Relaxed structures from a DFT study of interstitial Si in Ga7AlAs8 (F-43m)

They can include metastable forms and reference structures, such as a clean host or a free molecule. Learned potentials proposed many of the starting structures, and made any amorphous part.

A periodic cell (Al8As64Ga56Si, charge +1, atomic moments summing to 0.5 μB), relaxed in r2SCAN:
129
Lattice="-11.3396 0 11.3396 0 11.3396 11.3396 -11.3396 11.3396 0" pbc="T T T"
As -1.419 1.414 1.42
As -4.253 4.243 1.419
As -7.093 7.087 1.426
As -9.918 9.905 1.426
Ga -0.037 2.868 2.829
Ga -2.804 5.631 2.826
As -4.254 1.412 4.253
As -7.085 4.247 4.25
As -1.433 4.239 4.28
As -9.932 7.072 4.264
As -12.759 9.923 4.253
As -7.093 9.905 4.251
As -4.161 6.962 4.375
As -10.044 12.848 4.375
Al -5.688 5.606 5.729
Ga -8.529 8.48 5.683
Ga -2.803 8.511 5.707
Al -11.398 11.318 5.73
Ga -14.192 14.153 5.697
Ga -8.497 14.207 5.708
Ga -11.342 17.007 5.673
As -7.08 1.423 7.077
As -4.269 4.199 7.139
As -9.915 4.251 7.087
As -12.752 7.088 7.085
As -7.082 7.088 7.087
As -1.432 7.058 7.102
As -15.584 9.925 7.079
As -9.921 9.922 7.091
As -4.255 9.92 7.089
As -12.808 12.734 7.14
As -7.088 12.754 7.091
As -9.949 15.578 7.104
Ga -8.506 5.676 8.503
Ga -11.335 8.498 8.507
Ga -5.673 8.506 8.512
Ga -0.036 8.51 8.473
Ga -8.502 11.332 8.514
Ga -11.365 14.153 8.524
Ga -14.192 16.981 8.524
Ga -8.494 16.97 8.475
Ga -14.242 11.341 8.574
Ga -17.004 14.107 8.57
As -18.46 9.89 9.829
As -10.043 18.302 9.831
As -9.9 1.439 9.905
As -12.751 4.254 9.922
As -7.077 4.267 9.911
As -15.571 7.1 9.902
As -9.922 7.085 9.926
As -4.252 7.09 9.924
As -12.748 9.924 9.917
As -7.087 9.92 9.929
As -1.417 9.92 9.926
As -4.255 12.748 9.927
As -9.921 12.751 9.926
As -12.807 15.539 9.941
As -7.087 15.582 9.924
As -15.722 12.628 10.053
Ga -11.336 0.044 11.3
Ga -8.521 2.899 11.324
Al -11.338 5.67 11.336
Ga -5.672 5.678 11.343
Ga -14.125 8.484 11.329
Ga -8.506 8.5 11.342
Ga -2.84 8.506 11.345
Ga -11.335 11.331 11.346
Al -5.67 11.333 11.342
Ga -14.239 14.106 11.336
Ga -8.502 14.162 11.346
Al -11.397 16.946 11.359
Al -17.208 11.144 11.539
As -15.58 15.606 12.749
As -9.939 4.269 12.769
As -12.742 7.07 12.766
As -7.089 7.088 12.761
As -15.5 9.89 12.791
As -9.921 9.916 12.762
As -4.256 9.92 12.758
As -7.086 12.745 12.757
As -12.747 12.762 12.752
As -18.454 12.866 12.784
As -9.919 15.586 12.756
As -12.755 18.427 12.754
Si -18.822 9.56 13.15
Ga -8.508 5.677 14.179
Ga -11.336 8.5 14.179
Ga -8.506 11.334 14.177
Ga -2.841 11.332 14.173
Ga -14.123 11.35 14.194
Ga -16.994 14.238 14.192
Ga -11.332 14.17 14.179
Ga -5.674 14.162 14.173
Ga -14.171 17.015 14.178
Ga -8.523 16.996 14.194
Ga -17.01 19.841 14.178
Ga -11.351 19.819 14.2
Ga -16.75 8.39 14.274
Ga -19.942 11.614 14.277
As -9.929 7.082 15.599
As -12.744 9.911 15.609
As -7.09 9.916 15.592
As -9.922 12.749 15.594
As -15.574 12.779 15.572
As -18.438 15.609 15.61
As -12.754 15.592 15.587
As -15.593 18.425 15.593
Ga -8.509 8.5 17.006
Al -11.338 11.34 17.009
Ga -5.675 11.332 17.005
Ga -16.968 11.384 17.008
Ga -14.165 14.181 17.014
Ga -8.508 14.171 17.004
Al -17.004 17.01 17.009
Ga -11.347 16.994 17.02
Ga -14.174 19.838 17.006
As -9.938 9.911 18.414
As -12.752 12.755 18.422
As -15.591 15.593 18.423
As -18.435 18.41 18.412
Ga -14.17 11.348 19.842
Ga -8.522 11.351 19.792
Ga -16.995 14.172 19.843
Ga -11.343 14.18 19.837
Ga -14.165 17.001 19.836
Ga -16.997 19.824 19.794
Ga -19.941 19.729 22.421
Ga -16.967 17.002 22.638
Ga -14.171 14.172 22.667

A periodic cell (Al8As64Ga56Si, charge +3, atomic moments summing to 0.6 μB), relaxed in r2SCAN:
129
Lattice="-11.3396 0 11.3396 0 11.3396 11.3396 -11.3396 11.3396 0" pbc="T T T"
Ga -2.825 2.826 0.025
Ga -5.658 5.655 0.038
As -1.39 1.415 1.419
As -4.229 4.249 1.431
As -7.068 7.093 1.424
As -9.903 9.923 1.417
Ga -2.827 0.022 2.829
Ga -5.654 2.837 2.841
Ga -8.459 5.658 2.836
Ga -2.819 5.669 2.849
Ga -11.323 8.512 2.828
As -9.873 7.113 4.226
As -12.733 9.944 4.233
As -7.071 9.917 4.249
As -9.899 12.763 4.247
As -4.232 1.426 4.254
As -1.402 4.249 4.253
As -7.058 4.255 4.26
As -4.233 7.082 4.258
Ga -5.661 0.034 5.66
Ga -8.46 2.831 5.662
Ga -11.162 5.667 5.673
Al -5.641 5.669 5.671
Ga -0.004 5.668 5.671
Ga -8.461 8.504 5.683
Ga -2.82 8.491 5.671
Ga -14.164 8.641 5.707
Ga -5.658 11.303 5.684
Al -11.321 11.362 5.675
Ga -14.161 14.186 5.672
Ga -8.515 14.165 5.707
As -7.071 1.419 7.098
As -9.872 4.221 7.119
As -4.234 4.255 7.085
As -12.699 7.122 7.126
As -7.059 7.079 7.084
As -1.403 7.084 7.088
As -9.893 9.937 7.068
As -4.231 9.909 7.091
As -15.608 9.967 7.118
As -7.084 12.732 7.078
As -12.746 12.763 7.08
As -9.931 15.589 7.089
Ga -11.323 2.823 8.517
Ga -8.462 5.679 8.509
Ga -16.988 8.504 8.509
Ga -5.656 8.5 8.503
Ga -19.827 11.337 8.503
Ga -8.494 11.332 8.524
Ga -2.826 11.315 8.513
Ga -14.151 11.373 8.515
Ga -16.985 14.185 8.496
Ga -11.339 14.169 8.509
Ga -14.161 17.006 8.494
Ga -8.517 16.972 8.513
Ga -14.163 5.703 8.644
Ga -11.22 8.604 8.605
Ga -5.75 14.09 8.589
As -9.903 1.411 9.927
As -12.731 4.231 9.947
As -7.073 4.243 9.921
As -9.893 7.066 9.939
As -4.234 7.086 9.913
As -18.416 9.914 9.919
As -12.761 9.936 9.937
As -7.066 9.917 9.921
As -1.392 9.92 9.924
As -4.222 12.746 9.934
As -15.592 12.757 9.922
As -9.914 12.76 9.92
As -12.747 15.598 9.915
As -7.084 15.602 9.947
As -9.9 18.434 9.916
As -15.607 7.113 9.97
Ga -5.661 5.679 11.306
Ga -19.826 8.499 11.343
Ga -8.495 8.522 11.335
Ga -2.828 8.51 11.317
Ga -22.662 11.337 11.342
Al -16.993 11.337 11.341
Ga -11.314 11.339 11.342
Al -5.668 11.339 11.341
Ga -19.829 14.175 11.341
Ga -14.152 14.164 11.306
Ga -8.494 14.156 11.348
Al -11.323 17.004 11.316
Al -11.321 5.674 11.364
Ga -14.149 8.511 11.375
As -7.084 7.076 12.733
As -4.224 9.931 12.749
As -12.762 12.743 12.744
As -15.608 15.561 12.713
As -9.892 15.614 12.744
As -12.732 18.446 12.736
As -9.899 4.246 12.766
As -12.745 7.078 12.766
As -15.588 9.92 12.76
As -9.915 9.918 12.762
As -18.417 12.76 12.763
As -7.065 12.76 12.764
Ga -14.165 16.974 14.038
Ga -5.751 8.586 14.092
Ga -11.22 14.076 14.077
Ga -8.516 5.706 14.166
Ga -16.983 8.494 14.187
Ga -11.339 8.507 14.172
Ga -19.827 11.336 14.18
Ga -14.15 11.305 14.168
Ga -8.496 11.346 14.158
Ga -22.665 14.18 14.181
Ga -16.989 14.17 14.174
As -9.931 7.085 15.593
As -12.746 9.912 15.6
As -7.085 9.945 15.603
As -15.607 12.71 15.566
As -9.893 12.742 15.616
As -18.421 15.612 15.613
As -12.702 15.555 15.558
As -15.642 18.407 15.612
Ga -8.518 8.512 16.973
Al -11.323 11.315 17.005
Ga -14.165 14.037 16.977
Si -17.088 17.008 17.009
Al -14.063 17.012 17.011
As -9.9 9.913 18.434
As -12.731 12.733 18.448
As -15.641 15.613 18.407
As -18.421 18.405 18.406
Ga -22.668 19.837 19.837

A periodic cell (Al8As64Ga56Si, charge +2), relaxed in r2SCAN:
129
Lattice="-11.3396 0 11.3396 0 11.3396 11.3396 -11.3396 11.3396 0" pbc="T T T"
Ga -0.006 0.003 0.007
Ga -2.834 2.834 0.007
Ga -5.667 5.664 0.005
As -1.42 1.415 1.421
As -4.253 4.248 1.42
As -7.089 7.079 1.417
As -9.929 9.919 1.416
Ga -2.837 -0.001 2.836
Ga -5.667 2.834 2.838
Ga -0.004 2.834 2.835
Ga -8.485 5.668 2.847
Ga -2.836 5.662 2.837
Ga -11.338 8.524 2.849
Ga -5.677 8.481 2.844
Ga -8.529 11.328 2.847
As -9.908 7.101 4.245
As -7.1 9.908 4.247
As -4.251 1.416 4.252
As -1.419 4.248 4.253
As -7.078 4.253 4.26
As -4.253 7.078 4.253
As -12.755 9.93 4.258
As -9.93 12.755 4.252
Ga -5.665 0.003 5.666
Ga -8.483 2.841 5.677
Ga -2.838 2.834 5.667
Al -5.674 5.678 5.672
Ga -0.005 5.663 5.667
Ga -11.262 5.757 5.748
Ga -14.164 8.526 5.676
Ga -8.507 8.507 5.689
Ga -2.845 8.481 5.679
Al -11.341 11.344 5.671
Ga -8.528 14.162 5.679
Ga -5.754 11.266 5.751
As -7.086 1.409 7.088
As -9.915 4.234 7.099
As -4.26 4.254 7.076
As -12.77 7.097 7.103
As -7.092 7.085 7.091
As -1.416 7.079 7.09
As -15.597 9.919 7.085
As -9.931 9.923 7.083
As -4.246 9.908 7.099
As -12.76 12.755 7.081
As -7.104 12.759 7.104
As -9.928 15.591 7.087
Ga -11.339 2.84 8.529
Ga -5.673 2.842 8.482
Ga -14.168 5.667 8.527
Ga -8.506 5.678 8.507
Ga -2.847 5.668 8.485
Ga -11.325 8.504 8.505
Ga -5.688 8.506 8.506
Ga -14.165 11.329 8.483
Ga -8.505 11.315 8.504
Ga -2.847 11.328 8.529
Ga -11.336 14.161 8.486
Ga -5.677 14.162 8.528
Ga -8.508 17.002 8.508
Ga -11.342 19.839 8.508
As -9.924 1.41 9.925
As -7.098 4.234 9.913
As -12.753 4.253 9.935
As -15.595 7.081 9.924
As -9.92 7.086 9.922
As -4.244 7.1 9.908
As -18.43 9.914 9.925
As -12.766 9.907 9.911
As -7.085 9.921 9.93
As -1.415 9.918 9.929
As -15.613 12.731 9.889
As -9.906 12.757 9.905
As -4.252 12.755 9.932
As -12.733 15.612 9.892
As -7.087 15.59 9.928
As -9.922 18.423 9.923
Ga -14.177 14.174 11.199
Ga -8.528 2.841 11.34
Al -11.34 5.677 11.339
Ga -5.748 5.754 11.263
Ga -14.169 8.483 11.336
Ga -8.505 8.503 11.327
Ga -2.849 8.525 11.339
Al -17.021 11.335 11.331
Ga -11.254 11.262 11.253
Al -5.674 11.344 11.339
Ga -8.485 14.161 11.336
Al -11.339 17.017 11.337
Ga -8.508 19.84 11.344
As -15.623 9.89 12.731
As -18.462 12.729 12.739
As -12.731 12.732 12.73
As -15.627 15.624 12.732
As -9.892 15.614 12.731
As -12.74 18.459 12.74
As -9.935 4.254 12.752
As -12.759 7.079 12.759
As -7.102 7.097 12.772
As -9.913 9.908 12.768
As -4.26 9.932 12.754
As -7.082 12.754 12.761
Ga -8.527 5.666 14.168
Ga -11.336 8.482 14.17
Ga -5.674 8.525 14.165
Ga -14.181 11.194 14.18
Ga -8.483 11.328 14.167
Ga -17.153 14.172 14.181
Si -14.164 14.168 14.169
Ga -11.196 14.174 14.177
Ga -14.178 17.148 14.178
As -9.923 7.081 15.595
As -12.732 9.889 15.623
As -7.085 9.918 15.598
As -15.623 12.737 15.619
As -9.889 12.731 15.615
As -18.46 15.612 15.623
As -12.732 15.625 15.623
As -15.613 18.46 15.615
Al -11.332 11.334 17.021
Al -17.019 17.021 17.017
Ga -19.845 19.84 17.011
Ga -14.182 14.172 17.152
As -9.924 9.915 18.43
As -18.434 18.424 18.435
As -12.739 12.729 18.461
As -15.623 15.614 18.459
Ga -17.01 19.841 19.846
Ga -19.845 22.673 19.847

A periodic cell (Al4As32Ga28Si, charge +2), relaxed in r2SCAN with forces of up to 0.11 eV/Å left:
65
Lattice="0 11.3396 0 -11.3396 0 0 0 0 11.3396" pbc="T T T"
Ga -11.332 0.037 0.04
Al -5.659 0.011 0.021
Ga -8.507 2.824 0.03
Ga -2.836 2.837 0.009
Ga -5.639 5.679 0.037
Al -0.02 5.651 0.018
Ga -8.473 8.539 0.013
Ga -2.848 8.504 0.033
As -7.073 1.43 1.423
As -1.418 1.432 1.432
As -9.913 4.262 1.423
As -4.242 4.254 1.43
As -7.078 7.102 1.426
As -1.41 7.097 1.423
As -9.909 9.934 1.426
As -4.241 9.937 1.426
Ga -8.507 0.044 2.821
Ga -2.831 0.012 2.839
Ga -11.322 2.823 2.824
Ga -5.66 2.84 2.838
Ga -8.473 5.653 2.828
Ga -2.849 5.689 2.823
Ga -5.628 8.504 2.822
Ga -0.016 8.537 2.827
As -1.479 4.193 4.189
As -9.919 7.092 4.246
As -7.003 10.008 4.184
As -9.922 1.419 4.27
As -4.242 1.43 4.255
As -7.071 4.253 4.252
As -4.251 7.09 4.27
As -1.417 9.939 4.25
Ga -8.473 2.828 5.648
Ga -0.097 5.567 5.563
Ga -2.843 8.54 5.648
Ga -8.376 8.626 5.556
Ga -5.636 0.037 5.686
Al -0.02 0.01 5.664
Ga -2.846 2.824 5.69
Al -5.658 5.651 5.664
As -7.078 1.426 7.096
As -1.408 1.429 7.094
As -9.914 4.245 7.096
As -4.24 4.262 7.094
Si -9.935 7.097 7.111
As -7.069 7.096 7.099
As -1.424 7.097 7.095
As -9.916 9.938 7.099
As -4.245 9.934 7.095
Ga -8.472 0.015 8.537
Ga -2.852 0.044 8.508
Ga -5.63 2.822 8.508
Ga -0.013 2.831 8.537
Ga -2.838 5.657 8.539
Ga -5.653 8.537 8.536
Ga -8.382 5.569 8.618
Ga -0.107 8.633 8.629
As -9.912 1.422 9.935
As -4.252 1.422 9.943
As -1.421 4.249 9.938
As -9.92 7.091 9.944
As -4.248 7.098 9.937
As -7.066 9.942 9.942
As -7.006 4.191 9.999
As -1.484 10.011 10.005

A periodic cell (Al4As32Ga28Si), relaxed in r2SCAN:
65
Lattice="0 11.3396 0 -11.3396 0 0 0 0 11.3396" pbc="T T T"
Ga -8.507 2.823 0.026
Ga -8.514 8.566 0.022
Al -5.639 11.338 0.026
Ga -0.068 0.052 0.055
Al -11.163 5.704 0.134
Ga -5.837 5.725 0.151
As -1.539 1.558 1.285
As -7.061 1.412 1.433
As -4.298 4.324 1.445
As -1.412 7.068 1.409
As -4.215 9.918 1.423
As -9.953 9.959 1.429
As -9.851 4.234 1.52
As -7.185 7.161 1.515
Ga -8.506 0.011 2.84
Ga -2.765 0.055 2.788
Ga -5.634 2.823 2.84
Ga -0.06 2.785 2.789
Ga -5.652 8.526 2.843
Ga -0.007 8.511 2.831
Ga -8.48 5.65 2.904
Ga -2.831 5.678 2.857
As -9.958 1.412 4.234
As -9.896 7.104 4.23
As -7.074 9.934 4.25
As -4.217 1.42 4.269
As -7.055 4.237 4.253
As -1.41 4.257 4.265
As -4.261 7.082 4.271
As -1.421 9.926 4.251
Ga -8.507 2.818 5.613
Ga -11.253 5.656 5.607
Ga -5.659 0.002 5.661
Al -0.012 0.001 5.669
Ga -2.836 2.875 5.71
Al -5.739 5.708 5.656
Ga -8.512 8.531 5.657
Ga -2.867 8.516 5.663
As -7.182 1.332 7.032
As -4.497 4.17 7.039
As -1.198 7.231 6.958
As -1.408 1.429 7.103
As -9.866 4.246 7.059
As -7.131 7.107 7.081
As -4.252 9.923 7.096
As -9.898 9.958 7.078
Ga -11.136 2.694 8.448
Ga -5.83 2.697 8.467
Ga -8.498 5.668 8.526
Ga -5.742 8.548 8.468
Ga -11.243 8.576 8.53
Ga -8.481 11.277 8.531
Ga -2.828 11.336 8.508
Ga -1.856 5.646 8.557
Si -3.929 5.019 9.18
As -4.302 1.394 9.869
As -7.107 4.241 9.946
As -9.88 7.115 9.95
As -7.061 9.936 9.947
As -1.411 9.918 9.923
As -9.849 1.32 9.952
As -4.511 7.157 10.016
As -0.901 4.055 10.106
Ga -3.121 3.285 10.894
Ga -2.836 8.477 11.312

A periodic cell (Al4As32Ga28Si, charge +1, atomic moments summing to 0.5 μB), relaxed in r2SCAN with forces of up to 0.17 eV/Å left:
65
Lattice="0 11.3396 0 -11.3396 0 0 0 0 11.3396" pbc="T T T"
Ga -2.826 8.512 0.002
Al -5.656 11.33 0.004
As -7.06 1.408 1.417
As -1.462 1.367 1.36
As -9.907 4.246 1.369
As -4.234 4.26 1.41
As -7.042 7.124 1.388
As -1.411 7.098 1.411
As -9.907 9.925 1.413
As -4.239 9.923 1.418
Ga -0.054 2.747 2.727
Ga -5.627 2.814 2.817
Ga -8.424 5.723 2.78
Ga -2.85 5.705 2.818
Ga -5.64 8.516 2.843
Ga -0.02 8.532 2.819
Ga -8.468 11.312 2.822
Ga -2.84 11.322 2.846
As -9.899 1.386 4.24
As -1.412 4.28 4.236
As -4.219 1.425 4.251
As -7.021 4.244 4.258
Si -9.954 4.293 4.293
As -9.914 7.148 4.264
As -4.245 7.095 4.263
As -7.058 9.921 4.256
As -1.407 9.939 4.253
Ga -8.386 2.736 5.733
Ga -2.812 2.831 5.683
Al -5.638 5.684 5.699
Ga -8.466 8.529 5.71
Ga -2.844 8.542 5.663
Al -11.335 11.332 5.685
Ga -5.627 11.334 5.665
Ga -0.088 5.811 5.784
As -7.013 1.365 7.147
As -1.403 1.415 7.089
As -9.889 4.269 7.1
As -4.219 4.262 7.089
As -7.061 7.093 7.099
As -9.899 9.94 7.095
As -4.243 9.929 7.097
As -1.474 7.174 7.169
Ga -2.825 0.007 8.508
Ga -11.338 2.828 8.504
Ga -5.618 2.842 8.518
Ga -8.468 5.695 8.534
Ga -2.844 5.665 8.541
Ga -11.309 8.546 8.536
Ga -5.658 8.511 8.513
Ga -8.498 11.323 8.534
As -9.902 1.426 9.915
As -4.243 1.408 9.93
As -7.058 4.255 9.921
As -1.4 4.258 9.916
As -9.911 7.09 9.93
As -4.246 7.098 9.932
As -7.072 9.92 9.931
As -1.411 9.933 9.929
Ga -8.461 2.811 11.323
Ga -2.838 2.843 11.311
Ga -5.648 5.667 11.334
Al -0.011 5.687 11.328
Ga -8.503 8.515 11.331
Ga -11.319 11.333 11.32

A periodic cell (Al4As32Ga28Si), relaxed in r2SCAN with forces of up to 0.10 eV/Å left:
65
Lattice="0 11.3396 0 -11.3396 0 0 0 0 11.3396" pbc="T T T"
Ga -8.481 2.844 0.012
Al -0.019 5.612 0.006
Ga -5.69 5.743 0.046
Al -5.87 10.973 0.393
As -7.373 7.055 1.35
As -3.699 10.105 1.274
As -1.363 1.556 1.396
As -9.908 4.252 1.42
As -4.276 4.292 1.44
As -1.364 7.057 1.427
As -9.963 9.966 1.409
As -7.133 1.44 1.492
Si -6.81 9.205 2.147
Ga -5.681 2.859 2.846
Ga -2.767 5.629 2.841
Ga -11.336 8.53 2.836
Ga -4.726 8.593 2.788
Ga -8.696 0.171 2.894
Ga -2.611 0.152 2.902
Ga 0 2.927 2.854
Ga -8.583 5.646 2.903
As -4.248 1.419 4.239
As -10.048 1.527 4.345
As -1.433 4.234 4.297
As -7.097 4.269 4.274
As -9.985 7.081 4.293
As -1.364 9.94 4.312
As -7.374 10.007 4.297
As -4.071 6.992 4.384
Ga -5.688 11.315 5.614
Ga -2.877 2.833 5.716
Ga -8.513 2.857 5.702
Al -5.699 5.668 5.701
Ga -0.038 5.661 5.713
Ga -8.583 8.467 5.73
Ga -2.768 8.53 5.748
Al -0.026 0.025 5.76
As -7.073 1.414 7.078
As -4.292 4.243 7.136
As -9.941 4.254 7.117
As -7.097 7.089 7.101
As -1.429 7.077 7.137
As -9.915 9.948 7.117
As -4.279 9.932 7.081
As -1.483 1.417 7.153
Ga -8.482 0.012 8.517
Ga -0.03 2.837 8.532
Ga -8.518 5.668 8.517
Ga -2.871 5.664 8.545
Ga -5.681 8.514 8.507
Ga -0.003 8.518 8.453
Ga -2.956 0.052 8.578
Ga -5.658 2.775 8.586
As -1.366 9.981 9.82
As -9.908 1.439 9.927
As -7.073 4.283 9.946
As -10.045 7.036 9.851
As -7.129 9.88 9.922
As -1.478 4.219 9.953
As -4.25 7.129 9.956
As -4.447 1.265 10.113
Ga -8.688 8.493 11.207
Ga -2.614 8.472 11.224
Ga -0.025 0.047 11.331
Ga -2.954 2.8 11.327

A periodic cell (Al4As32Ga28Si, charge +4), relaxed in HSE06:
65
Lattice="0 11.3396 0 -11.3396 0 0 0 0 11.3396" pbc="T T T"
Ga -5.714 5.66 0
Al -5.739 11.333 0.003
As -7.138 1.425 1.422
As -1.462 1.411 1.403
As -4.322 4.219 1.391
As -9.937 4.287 1.404
As -7.126 7.078 1.4
As -1.455 7.112 1.407
As -9.957 9.928 1.405
As -4.26 9.94 1.394
Ga -11.241 2.725 2.72
Ga -2.875 5.626 2.701
Ga -5.797 8.617 2.717
Ga -2.871 0.008 2.825
Ga -5.716 2.832 2.827
Ga -8.535 5.702 2.833
Ga -0.042 8.529 2.805
Ga -8.545 11.338 2.821
As -4.337 1.384 4.217
As -1.424 4.225 4.224
As -9.955 7.125 4.208
As -1.456 9.928 4.221
As -9.941 1.4 4.278
As -7.127 4.268 4.277
As -4.357 7.027 4.307
As -7.126 9.933 4.258
Ga -2.887 2.703 5.609
Ga -8.536 8.5 5.633
Al -0.062 0 5.669
Ga -8.549 2.83 5.701
Ga -11.222 5.675 5.66
Si -5.812 5.659 5.673
Al -2.779 5.658 5.678
Ga -2.875 8.634 5.709
Ga -5.713 11.333 5.676
As -9.938 9.932 7.046
As -7.137 1.397 7.076
As -1.469 1.417 7.098
As -9.965 4.219 7.116
As -4.377 4.285 7.05
As -7.126 7.055 7.064
As -1.425 7.112 7.111
As -4.322 9.942 7.117
Ga -2.876 0 8.506
Ga -0.057 2.818 8.515
Ga -8.55 5.635 8.504
Ga -5.717 8.507 8.501
Ga -8.556 11.335 8.518
Ga -5.812 2.715 8.619
Ga -2.887 5.724 8.633
Ga -11.239 8.614 8.608
As -9.972 1.416 9.919
As -4.276 1.391 9.943
As -1.468 4.234 9.917
As -7.138 4.259 9.935
As -9.942 7.055 9.936
As -4.337 7.118 9.949
As -7.136 9.914 9.91
As -1.464 9.929 9.921
Ga -8.555 2.817 11.338
Ga -2.877 2.828 11.335
Al -0.062 5.663 11.335
Ga -8.544 8.514 11.334
Ga -2.871 8.508 11.327
Ga -0.031 11.337 11.333

A periodic cell (Al4As32Ga28Si, charge +3, net moment 1 μB), relaxed in HSE06:
65
Lattice="0 11.3396 0 -11.3396 0 0 0 0 11.3396" pbc="T T T"
Ga -8.555 2.824 0.002
Al -0.042 5.663 0.001
Al -5.727 11.331 0.002
As -7.132 1.426 1.418
As -1.462 1.405 1.401
As -4.317 4.228 1.387
As -9.947 4.268 1.413
As -7.138 7.086 1.39
As -1.45 7.11 1.399
As -9.957 9.93 1.405
As -4.287 9.924 1.409
Ga -11.281 2.732 2.75
Ga -2.876 5.64 2.715
Ga -8.548 0.006 2.821
Ga -5.706 2.833 2.828
Ga -8.542 5.699 2.819
Ga -0.04 8.526 2.809
Ga -5.808 8.573 2.761
Ga -2.878 11.337 2.814
As -4.32 1.386 4.221
As -1.421 4.214 4.217
As -9.952 7.119 4.214
As -7.138 9.944 4.249
As -1.451 9.935 4.224
As -9.942 1.403 4.268
As -7.126 4.277 4.27
As -4.365 7.058 4.277
Ga -2.88 2.708 5.634
Ga -8.542 8.514 5.635
Ga -8.545 2.827 5.693
Ga -11.24 5.673 5.661
Si -5.801 5.667 5.667
Al -2.786 5.663 5.671
Ga -2.876 8.62 5.694
Ga -5.72 11.337 5.666
Al -0.042 11.332 5.671
As -7.139 1.397 7.075
As -1.452 1.4 7.101
As -9.953 4.224 7.111
As -4.375 4.263 7.07
As -7.125 7.064 7.058
As -1.421 7.117 7.121
As -9.946 9.921 7.065
As -4.317 9.948 7.107
Ga -2.876 0.001 8.513
Ga -0.047 2.819 8.514
Ga -8.545 5.642 8.508
Ga -5.706 8.507 8.501
Ga -8.555 11.332 8.51
Ga -5.801 2.748 8.586
Ga -2.881 5.699 8.626
Ga -11.281 8.585 8.602
As -9.965 1.414 9.92
As -4.286 1.402 9.932
As -1.452 4.233 9.934
As -7.138 4.259 9.937
As -9.942 7.067 9.931
As -4.321 7.112 9.948
As -7.133 9.917 9.908
As -1.462 9.933 9.93
Ga -0.034 0 11.334
Ga -2.876 2.821 11.333
Ga -5.72 5.668 11.337
Ga -8.548 8.514 11.328
Ga -2.878 8.519 11.337

A periodic cell (Al4As32Ga28Si, charge +2), relaxed in HSE06:
65
Lattice="0 11.3396 0 -11.3396 0 0 0 0 11.3396" pbc="T T T"
Al -11.294 5.712 0.027
Ga -8.491 8.515 0.001
As -7.1 1.439 1.432
As -1.429 1.421 1.43
As -4.245 4.238 1.428
As -9.918 4.255 1.422
As -7.072 7.089 1.414
As -1.411 7.088 1.422
As -9.917 9.934 1.413
As -4.228 9.906 1.432
Si -4.129 1.533 1.558
Ga -8.525 5.708 2.827
Ga -11.297 8.48 2.826
Ga -11.326 2.862 2.863
Ga -2.805 5.68 2.862
Ga -5.673 8.495 2.854
Ga -8.512 11.333 2.853
Ga -5.843 2.971 2.954
Ga -2.696 11.159 2.957
As -4.239 1.426 4.239
As -7.098 9.909 4.248
As -9.925 1.416 4.256
As -1.398 4.27 4.263
As -9.911 7.095 4.271
As -4.251 7.08 4.256
As -7.17 4.361 4.359
As -1.303 9.835 4.36
Al -11.296 0.017 5.721
Ga -8.53 2.819 5.696
Ga -2.798 2.867 5.675
Ga -11.325 5.681 5.681
Al -5.65 5.709 5.721
Ga -8.498 8.507 5.69
Ga -2.848 8.476 5.695
Ga -5.695 11.309 5.661
As -7.073 1.419 7.079
As -1.414 1.428 7.088
As -9.908 4.27 7.091
As -4.239 4.252 7.088
As -7.076 7.111 7.11
As -1.398 7.098 7.09
As -9.896 9.929 7.11
As -4.246 9.932 7.081
Ga -8.491 0.008 8.514
Ga -11.3 2.826 8.476
Ga -5.676 2.852 8.489
Ga -8.498 5.691 8.508
Ga -2.84 5.705 8.475
Ga -11.316 8.507 8.507
Ga -5.658 8.514 8.514
Ga -2.814 11.331 8.489
As -1.305 4.361 9.838
As -9.923 1.422 9.934
As -4.246 1.42 9.907
As -7.094 4.25 9.908
As -9.902 7.105 9.932
As -4.242 7.083 9.934
As -7.081 9.924 9.916
As -1.417 9.911 9.907
Ga -2.712 2.955 11.145
Ga -8.515 2.86 11.328
Ga -5.696 5.668 11.31
Ga -2.806 8.491 11.328
Al -5.685 11.322 11.332
Ga 0 11.31 11.31

A periodic cell (Al4As32Ga28Si, charge +1, net moment 1 μB), relaxed in HSE06 with forces of up to 0.13 eV/Å left:
65
Lattice="0 11.3396 0 -11.3396 0 0 0 0 11.3396" pbc="T T T"
Al -5.796 11.207 0.12
As -1.383 1.446 1.377
As -7.096 1.51 1.42
As -9.889 4.285 1.392
As -4.213 4.279 1.38
As -7.046 7.125 1.377
As -1.369 7.104 1.394
As -4.148 9.908 1.415
As -9.872 9.95 1.377
Si -7.333 9.651 1.678
Ga -2.765 0.03 2.817
Ga -11.338 2.89 2.797
Ga -5.629 2.893 2.815
Ga -8.489 5.708 2.815
Ga -2.765 5.657 2.799
Ga -11.29 8.512 2.814
Ga -8.592 0.252 2.914
Ga -5.396 8.408 2.916
As -4.209 1.45 4.2
As -7.065 4.288 4.218
As -1.398 4.256 4.248
As -9.906 7.093 4.233
As -7.049 9.948 4.2
As -1.371 9.934 4.22
As -10.018 1.523 4.343
As -4.135 6.976 4.346
Ga -5.601 0.054 5.644
Ga -11.322 5.678 5.649
Ga -8.49 8.512 5.619
Ga -2.819 2.84 5.663
Ga -8.47 2.889 5.664
Al -5.671 5.627 5.7
Ga -2.768 8.527 5.665
Al -0.028 11.329 5.698
As -7.046 1.446 7.045
As -7.069 7.107 7.039
As -9.89 9.934 7.044
As -4.212 9.947 7.047
As -1.426 1.422 7.096
As -4.24 4.227 7.098
As -9.919 4.257 7.063
As -1.403 7.078 7.068
Ga -8.485 0.033 8.432
Ga -8.472 5.656 8.434
Ga -5.629 8.51 8.43
Ga 0 8.526 8.436
Ga -2.86 0.028 8.524
Ga -11.333 2.841 8.486
Ga -5.631 2.794 8.53
Ga -2.822 5.663 8.488
As -10.015 6.981 9.802
As -7.094 9.903 9.817
As -9.876 1.447 9.877
As -1.43 4.229 9.907
As -7.047 4.278 9.88
As -4.209 7.129 9.878
As -1.383 9.951 9.877
As -4.332 1.321 10.005
Ga -8.59 8.41 11.076
Ga -11.321 0.053 11.273
Ga -2.862 2.798 11.3
Ga -8.488 2.893 11.292
Al -0.028 5.627 11.335
Ga -5.601 5.679 11.271
Ga -2.761 8.51 11.296
